First-principles data

crystal; space group; case; method; remark; result
Zn2SnO4 (P4122):Mo_Zn 6.25%, 1.5×10²¹ cm⁻³; -; ordered array of neutral impurities, 6 nearest-neighbor O, pure host's r2SCAN lattice, spin-orbit coupling neglected; HSE06 on r²SCAN geometries; not checked against measurements; "ε_F − ε_c for rigid undoped-host bands at matched electron concentration 1.385 eV; electronic density of states at E_F from the undoped band structure, rigidly filled with the same number of conduction electrons 2.2e+21 per eV per cm³"
interstitial H in amorphous Ga-Zn oxide (Ga:Zn = 1:5); -; 150-atom sample no. 2, Fermi level at the conduction band minimum, against ½H2; DD-PBE0; "a learned potential made the glass; not checked against measurements"; E_form (q = +1, most stable site) -0.81 eV
hexagonal GaN; -; iron–lithium complex (Fe_Ga–Li_Ga), charge +1, spin 3, about Cs symmetry, nucleus: Ga with 4 N at 1.93 to 1.96 Å, 3.2 Å from the atom with the most spin, mean of 2 alike, the higher in isotropic coupling's size of 2 such; PBEsol on HSE06 geometries; "may be spin-contaminated; not a gapped ground state in this method; the isotropic part lacks core polarization"; "gallium-69 contact hyperfine constant 13.1 MHz; axial hyperfine coupling constant b of ⁶⁹Ga (with A∥ = a + 2b) 1.98 MHz"
otherwise clean AlAs(110) surface; -; "reaction Al(CH3)2* → AlCH3* + CH3* (decomposition of an adsorbed fragment; the group's CH3 moves to a surface Al atom that is bonded to its site, and its Al atom bonds to a surface As atom that is two bonds from its site) at two bonded surface atoms (Al-CH3 and As-Al(CH3)2), surface supercell of 1.36 nm²"; transition-state theory on HSE06-D3(BJ)//r²SCAN+rVV10; "r2SCAN+rVV10 missed its lab check on barriers; the surface rearranged as it relaxed"; "log10(k/s⁻¹) from the start of the reaction path at 400 °C 10.6; log10(k/s⁻¹) from the start of the reaction path at 550 °C 11.1; log10(k/s⁻¹) from the start of the reaction path at 700 °C 11.4"
a-GeSe2; -; reaction Ge-Se + H2S → Ge-SH + H-Se of one molecule with one Ge-Se bond, attack at the Ge of one GeSe4 unit, 2.36 Å bond taken as typical, leaving Se shared by 2 Ge with a bridging angle of 102°; rev-vdW-DF2 on r²SCAN+rVV10 geometries; "barely checked against measurements; a learned potential made the glass; probably about 0.2 eV too low, to judge by coupled cluster on molecules"; "transition-state energy relative to the gas-phase molecule and pristine glass 0.91 eV; ΔE‡ relative to the molecule's lowest minimum beside the bond 0.56 eV"
gaseous HfCl4(NH3); -; name: amminetetrachlorohafnium; binary-encounter-Bethe (BEB) theory on G0W0 levels//ωB97X-D3(BJ); not checked against measurements; "maximum total electron ionization cross section σ_max 20.9 Å²; incident electron energy at maximum ionization cross section 70 eV"
(CH3)2NNH2 adsorbed on Rh(111) precovered with 3.0 CH2CHCH2 per nm²; -; 1.01 nm² cell; rev-vdW-DF2; this method missed its lab check on clean surfaces; "energy of adsorption (negative = exothermic) -0.94 eV; change in adsorbate binding energy from the clean surface (positive = weakened, negative = strengthened) 0.76 eV"
PbF2 (β polymorph), (111) surface; -; reaction Pb(py)2* + 2 F* → Pb vacancy + PbF2(py)2(g) (py = pyridine) at a top Pb atom (originally bonded to 7 F), cell area 1.35 nm²; HSE06-D3(BJ)//r²SCAN+rVV10; "not checked against measurements; a state may be metastable; crowded by its periodic images; the vacancy's form may be peculiar to r2SCAN+rVV10"; desorption energy of the etching product 2.87 eV
the reaction cyclo[CH(SiI)CHCHCHCH]* → cyclo[CH(Si)CHCHCHCH]* + I* on Si-terminated Mo5Si3(110); -; -; RPBE//rev-vdW-DF2; "not checked against measurements; a bond is so stretched that an adsorbate may be little more than its pieces"; reaction energy for separately adsorbed reactants and products -0.83 eV
Co_Mo–H_ad complex in free-standing monolayer 2H-MoS2; -; -; rev-vdW-DF2; such values missed their lab check; "(0/1-) acceptor level above the valence band 1.28 eV; (0/1-) acceptor level below the conduction band 0.44 eV; ε(0/-1) vs. vacuum -4.88 eV; (1-/2-) double acceptor level above the valence band 2.24 eV; (1-/2-) double acceptor level below the conduction band -0.51 eV; ε(-1/-2) vs. vacuum -3.92 eV"
wurtzite-type ZnS with cadmium substituted on 16.7% of the cation sites; -; no applied stress, one SQS realization with cell contents Zn40Cd8S48; r²SCAN+rVV10; -; "volume per cation site 40.44 Å³; lattice parameter ratio c/a 1.639; ū (cell-averaged internal parameter) 0.3745"
In-Ga-Zn oxide (amorphous, 1:4:1 metal atomic ratio); -; "O atom (neighbours Ga at 1.90 Å (which has 4 O), Ga at 1.92 Å (4 O), In at 2.08 Å (4 O); 2.44 Å from the defect) at an O vacancy (charge 0; the missing O was bonded to 3 Ga; nearest metals Ga at 1.4 Å, Ga at 1.7 Å, Ga at 2.0 Å, Ga at 3.3 Å and Ga at 3.7 Å)"; LAK with a full core hole on r²SCAN geometries; "such values missed their lab check; a learned potential made the glass; includes a lasting rearrangement of the glass"; "O K-edge absorption onset shift relative to the same atom without the defect 0.90 eV; change in oxygen K-edge X-ray absorption centroid energy from that of the same atom without the defect -0.62 eV"
densified amorphous SiO2; -; reaction Si-O + NH3 → Si-NH2 + H-O of one molecule with one Si-O bond, at one 1.61 Å bond picked as typical, with the attacked Si bonded to 4 O, and the leaving O to 2 Si at an angle of 148° to the bond; r²SCAN+rVV10; "the glass is a bond-switching model; other bonds change too"; ΔZPE of reaction (vs. free molecule + bare glass) 0.14 eV
cyclo[CH(SiH2)CHCHCHCH] adsorbed on Si-terminated HfSi(210) (axes b < c < a); -; -; r²SCAN+rVV10//rev-vdW-DF2; the same calculation in rev-vdW-DF2 missed its lab check; ΔE_form with SiH4, CH4 and H2 gases as the energy reference 5.14 eV
HfZrO4; Pc, No. 7; gallium–scandium complex (Ga_Hf–Sc_Hf), polar orthorhombic phase, Hf and Zr in alternate (001) planes, charge -1, spin 1/2, about C1 symmetry, nucleus: Sc with 7 O at 2.05 to 2.41 Å, part of the defect, 2.41 Å from the atom with the most spin; DD-PBE0 on HSE06 geometries; this charge is never the stable one; net unpaired spin inside the atomic Voronoi polyhedron -0.007 electrons
bare Ni(111); -; ordered monolayer of the phosphonic acid C11H25O3P (R-PO(OH)2 → RPO3H* + ½ H2, R = undecyl), 3.21 molecules per nm², 1 per cell; rev-vdW-DF2; not checked against measurements; "energy of reaction per attached molecule starting from the unfunctionalised substrate and the gas (negative if downhill) -2.26 eV; area-normalised energy of reaction between the uncoated substrate and the vapour (negative when exothermic) -7.3 eV/nm²; work function of the bare surface 5.38 eV"
hexagonal Ti5Si3; P6_3/mcm, No. 193; Mn5Si3 structure, under uniaxial tensile stress along [10-10]; r²SCAN; past the first instability in r2SCAN; "lowest q = 0 optical-mode frequency at 20% tensile strain, with imaginary frequencies reported as negative -1.66 THz; lowest q = 0 optical-mode frequency at 22.5% tensile strain, with imaginary frequencies reported as negative -2.52 THz"
bare rutile-phase TiO2(110) slab; -; reaction Ti* + CH3SH(g) → Ti(SCH3)* + H* (on O) at a top Ti atom (originally bonded to 5 O), cell area 1.15 nm²; rev-vdW-DF2//r²SCAN+rVV10; "not checked against measurements; sensitive to the slab's thickness"; ligand uptake energy (negative = exothermic) -1.05 eV
O-doped AlSb (F-43m, 5.4×10²⁰ cm⁻³, 3.12% of Sb sites substituted); -; neutral dopants in periodic images, cell of undoped host at r2SCAN+rVV10, 3m, no SOC; LAK on r²SCAN geometries; not checked against measurements; "computed center of gravity of the minority-spin in-gap impurity band relative to the valence-band maximum 1.18 eV; computed lower edge of the spin-down (minority) in-gap impurity band relative to E_V 0.78 eV; computed top of the spin-down (minority) in-gap impurity band, referenced to the valence band top 1.33 eV; minority-spin in-gap impurity band filling 0.0 %; in-gap IB weight on O (minority spin, ↓) 8 %; projection of the spin-down (minority) in-gap impurity band onto the atoms adjacent to O 24 %"
bare amorphous InGaZnO4; -; "band of the umbrella of CH3 bonded to two Zn (mixed with the umbrella of CH3 bonded to Ga; one mode per cell) at the reacting site after the step AlMe2* → AlMe* + Me* (earlier: AlMe3 monomer dissociates at its bond to Me), 1.2 nm² cell"; r²SCAN+rVV10; "not checked against measurements; one small patch, and a learned potential made the glass; the product may have lower forms"; IR band intensity per simulation cell (electric field along the surface normal) 2.1 km/mol
In-Ga-Zn oxide (amorphous, 1:1:4 metal atomic ratio); -; "Ga atom (bonded to 4 O; 3.67 Å from the defect) at an O vacancy holding two H (charge 0; as two H on metals; the missing O was bonded to 2 In and 2 Zn; nearest metals In at 2.0 Å, Zn at 2.1 Å, Zn at 2.2 Å, In at 2.9 Å and Ga at 3.1 Å)"; HSE06 on r²SCAN geometries; "such values missed their lab check; a learned potential made the glass"; ⁷¹Ga quadrupolar coupling constant C_Q -26.6 MHz
a-Al2O3-coated a-InGaZnO4; -; "O vacancy with added 2 Cl (charge 0; 0.4 Å into the amorphous InGaZnO4 from the interface; nearest its centre are Cl at 0.9 Å, Cl at 2.4 Å and Al at 2.5 Å) in a stack"; PBEsol on HSE06 geometries; "atoms' shifts narrowly missed their lab check; one small model of the interface; includes a wider rearrangement of the stack"; "change in initial-state O 1s binding energy caused by the defect at one atom 3.3 Å from its centre 0.00 eV; change in initial-state Zn 2p binding energy caused by the defect at one atom 3.3 Å from its centre 0.18 eV; change in initial-state O 1s binding energy caused by the defect at one atom 3.4 Å from its centre -0.53 eV; initial-state contribution to the defect-induced O 1s binding-energy shift ΔE_B of an individual atom 3.5 Å from the defect center (algebraically lower of 2 distinct shifts at that distance) -0.14 eV; initial-state contribution to the defect-induced O 1s binding-energy shift ΔE_B of an individual atom 3.5 Å from the defect center (algebraically higher of 2 distinct shifts at that distance) -0.08 eV; change in initial-state O 1s binding energy caused by the defect at one atom 3.8 Å from its centre -0.16 eV"
baddeleyite-type HfO2; -; lanthanum–vacancy complex (La_Hf–V_O), most stable geometry for each charge state; DD-r²SCAN; not checked against measurements; "(0/1-) acceptor level above the valence band 5.14 eV; pressure derivative of the (0/-1) level position above the valence-band maximum 16 meV/GPa; ∂(E_CBM − ε(0/-1))/∂P -8 meV/GPa"
zircon-type HfSiO4; -; rhodium-on-silicon substitution (Rh_Si); HSE06; "less sure for a partly filled d or f shell; the host's gap may be too narrow"; "(1-/2-) double acceptor level above the valence band 4.32 eV; (1-/2-) double acceptor level below the conduction band 2.92 eV"
H12Si108 model of a-Si:H with 10% H; -; reaction Si-H + HCl → Si-Cl + H2 of one molecule with one Si-H bond, one 1.49 Å Si–H bond picked for a low transition state, attacked Si bonded to H at 1.49 Å and Si at 2.34, 2.36 and 2.37 Å, leaving H bonded to 1 Si; r²SCAN+rVV10; "not checked against measurements; a learned potential made the glass; some cells of the glass have a lower form"; initial-state energy (molecule next to the bond) referenced to the free gas and the bare glass -0.43 eV
adsorbed SiHCl3 on bare Ti(0001); -; coverage 0.84 per nm², reacted: split into SiH (on Ti) and 3 × Cl (on Ti), 3 Si-Cl bonds opened; vdW-DF2; "the same calculation in r2SCAN+rVV10 missed its lab check; other products may be lower"; reactive adsorption energy relative to the gas-phase molecule (negative = exothermic) -6.62 eV
4H-SiC(0001), with one OH on each top Si atom; -; ordered monolayer of the aminosilane C16H37NSi (O-H* + R-SiMe2(NMe2) → O-SiMe2R* + HNMe2, R = dodecyl), 2.04 molecules per nm², 1 per cell; rev-vdW-DF2; "not checked against measurements; on the hexagonally stacked one of this polytype's two terraces"; "energy of reaction per attached molecule starting from the unfunctionalised substrate and the gas (negative if downhill) -1.15 eV; area-normalised energy of reaction between the uncoated substrate and the vapour (negative when exothermic) -2.3 eV/nm²"
cubic GaAs; -; boron–gallium complex (B_Ga–Ga_As), most stable geometry for each charge state; r²SCAN; the spin is unsure; "P_min (q = 0), lowest principal value of the elastic dipole tensor P_ij (P > 0 for expansion) -13.4 eV; P_2 (q = 0), elastic dipole tensor eigenvalue with P_1 ≤ P_2 ≤ P_3 (positive for expansion) -4.8 eV; largest eigenvalue of the defect force-dipole tensor at charge 0 (positive when the defect expands the lattice) -2.5 eV"
In-Ga-Zn oxide (amorphous, 4:1:1 metal atomic ratio); -; "O atom (bonded to 1 In and 2 Zn; 2.87 Å from the defect) at an O vacancy holding two H (charge 0; as two H on metals; the missing O was bonded to 3 In and 1 Zn; nearest metals In at 2.2 Å, Zn at 2.2 Å, In at 2.3 Å, In at 2.5 Å and Ga at 3.2 Å)"; LAK on r²SCAN geometries; "such values missed their lab check; a learned potential made the glass"; nuclear quadrupole coupling constant C_Q of ¹⁷O 4.04 MHz
silicon substituting for gallium at the 180-degree domain wall on (11-20) in wurtzite GaN; -; armchair-type inversion boundary, defect charge +1, wall area per defect 114 Å²; PBEsol on r²SCAN+rVV10 geometries; "not checked against measurements; uncorrected for its images' field, which can attract the wall"; "E_b to the domain wall (positive if attractive) 0.123 eV; absolute difference in defect energy between the two domains 0.000 eV"
polar orthorhombic Hf0.75Zr0.25O2 with Ge substituting for 6.25% of the cations; -; stress-free boundary conditions, one quasirandom Hf23Zr7Ge2O64 simulation cell, whole-cell polarization switching that swaps polar and spacer layers; HSE06 on r²SCAN+rVV10 geometries; another path to the same state is lower; computed E_g (at the transition state) 5.93 eV
interstitial hydrogen in amorphous indium gallium tin oxide (In:Ga:Sn = 1:1:1); -; E_F − E_CBM = 0, Δμ = 0 with respect to ½H2; DD-PBE0; "a learned potential made the glass; not checked against measurements; some of its traps are shallow in r2SCAN, and may ionise in a larger cell"; σ(E_f) over sites, q = -1 0.40 eV